{"compound": "Zn2Mg2CdSeTe4", "space_group": "Cm", "method": "DFT-PBEsol", "cell volume per atom [Å³ per atom]": 30}